Calculated properties

harmonic transition-state theory on optB88-vdW//rev-vdW-DF2 gives the decomposition Mo((CH3)3CN)2(N(CH3)2)2(a) → Mo((CH3)3CN)2(N(CH3)2)(a) + N(CH3)2(a) on pre-covered Mo(110), 4.6 CO nm⁻² (surface cell area 1.75 nm²) (remark: the same calculation in rev-vdW-DF2 missed its lab check on clean surfaces' barriers; may be too fast, as any rise to the separated fragments isn't counted) a log10 of the forward rate constant in s⁻¹ (200 °C) of 6.1, a log10 of the forward rate constant in s⁻¹ (300 °C) of 7.3 and a log10 of the forward rate constant in s⁻¹ (400 °C) of 8.2. r2SCAN+rVV10 predicts that a surface Zn atom (bonded to 3 O, and to Cl of the adsorbate; 1.1 Å below the adsorbate-free surface's top heavy atom; one of 3 alike) beside reacted SiMe3Cl (split into C3H9FSi (with F from the slab, with no bond to the surface) and Cl (on Zn)) on fluorinated wurtzite ZnO(0001), with 5.6 bridging F per nm² (θ = 0.92 nm⁻²) (remark: the slab has an unscreened polarization field; other products may be lower) has a shortest bond length Zn-O of 1.98 Å, a longest bond length Zn-O of 2.05 Å and a bond length Zn-Cl (to the adsorbate) of 2.54 Å. HSE06 on r2SCAN geometries predicts that an H atom (neighbours In at 1.77 Å (which has 4 O); nearest O at 2.39 and 2.48 Å) at interstitial H (charge -1; as H on metal; nearest metals In at 1.8 Å, Zn at 2.4 Å, Zn at 2.5 Å, In at 2.8 Å and Zn at 3.0 Å) in amorphous In-Ga-Zn oxide (In:Ga:Zn = 2:1:3) (remark: such values missed their lab check, which had only other elements; a learned potential made the glass; usually not the lowest form at this charge) has a quadrupole coupling C_Q of ²H of 0.051 MHz and a field-gradient asymmetry η of 0.03. PBE0-D3(BJ) on r2SCAN+rVV10 geometries gives the reaction Si-O + HF → Si-F + H-O of one molecule with one Si-O bond in amorphous Y2Si2O7 network (at one 1.57 Å bond between the attacked Si (bonded to 4 O) and the leaving O (bonded to 1 Si and 2 Y, at 125° and 140° to the bond), selected for its low transition state) (remark: a learned potential made the glass; the highest of 2 saddles; the attacked bond doesn't fully break) a computed gap of the cell at Γ (at the transition state) of 6.67 eV. harmonic transition-state theory on r2SCAN+rVV10//rev-vdW-DF2 predicts that CH3N(CH2)CH2CH2N(CH3)CH3(a) → CH3N(CH3)CH2CH2N(CH2)CH2(a) + H(a) on CoSi2(110)-Co/Si (remark: the same calculation in rev-vdW-DF2 missed its lab check on barriers; the barrier may be too low, as DFT didn't follow the whole path) has a log10 of the forward rate constant in s⁻¹ (200 °C) of 3.4, a log10 of the forward rate constant in s⁻¹ (300 °C) of 5.0, a log10 of the forward rate constant in s⁻¹ (400 °C) of 6.2 and a log10 of the backward rate constant in s⁻¹ (300 °C, per site at unit coverages) of 4.4. HSE gives a nearest-neighbor V(O)–F(O) pair in α-quartz silicon(IV) oxide in P3_221 (total magnetic moment 1 μB for q = 0 and 0 μB for q = -1, metastable configuration at q = 0) (remark: it has rearranged away from the named sites; one vibration describes it poorly; such barriers missed their lab check, and real ones can be far lower) a classical capture barrier from the configuration-coordinate curves (electron capture at charge 0) of 0.01 eV, a Marcus capture barrier (electron capture at charge 0) of 0.04 eV and a Marcus capture barrier (hole capture at charge -1) of 0.18 eV. HISS gives an N vacancy near the interface of Si3N4 on the polar faces of GaN (0.8 Å into the GaN from interface 2, the N face, (000-1), of GaN against Si3N4, at a site bonded to 3 Ga + 1 Si) (remark: one site in one model; a metastable level in HSE06; not converged with the cell's size; the same calculation in HSE06 missed its lab check) a transition level above valence band of GaN (0/-1) of 2.16 eV. harmonic transition-state theory on r2SCAN+rVV10//rev-vdW-DF2 gives the reaction Rh(acac)(cod)* → Rh(CH3C(O)CHC(CH2)O)(cod)* + H* on Rh(211) precovered with 11.2 H per nm² (1.78 nm² cell, acac: acetylacetonate, cod: 1,5-cyclooctadiene) (remark: the same calculation in rev-vdW-DF2 missed its lab check on clean surfaces' barriers; the slab's lower magnetic state isn't used; may be too fast, as any rise to the separated fragments isn't counted) a log10 of the forward rate constant in s⁻¹ (200 °C) of 6.8, a log10 of the forward rate constant in s⁻¹ (300 °C) of 7.8 and a log10 of the forward rate constant in s⁻¹ (400 °C) of 8.6. RPBE//rev-vdW-DF2 predicts that the reaction CoCp2* → Co(cyclo[CCHCHCHCH])(Cp)* + H* on Co/Si-terminated CoSi(100) precovered with 6.4 Cl per nm² (surface cell area 1.56 nm²) (remark: any barrier to entering the layer is left out) has an energy of the transition state relative to the gas-phase reactant of 0.57 eV. rev-vdW-DF2 predicts that the reaction Ni(tmeda)* → Ni* + tmeda* on Ni/Si-terminated NiSi(010) (axes b < a < c) (tmeda: tetramethylethylenediamine) has a Ni-N distance in the transition state (breaking bond) of 2.93 Å, a magnitude of the transition state's imaginary frequency (rigid slab) of 53 cm-1, a net Bader charge on the adsorbate in the transition state of -0.34 e and a zero-point correction to the forward barrier of -0.03 eV. rev-vdW-DF2 predicts that an ordered monolayer of the amine C6H7N (R-NH2 → RNH2*, R = phenyl) on bare rutile TiO2(110) (3.49 molecules per nm², 2 per cell) (remark: sensitive to the slab's thickness) has a mean number of bonds to the surface of 1 per molecule and a mean bond length from the molecule's N to the surface's Ti of 2.36 Å. DD-PBE0 on HSE06 geometries gives a nearest-neighbor Y(Al)–Ga(Al) pair in aluminium nitride (AlN) (charge +1, spin 1/2, about C1 symmetry, nucleus: Al with 4 N at 1.85 to 1.91 Å, 1.91 Å from the atom with the most spin) a quadrupole coupling eQVzz/h of ²⁷Al of 7.77 MHz and a net spin on the atom (in its Voronoi cell) of -0.006 electrons.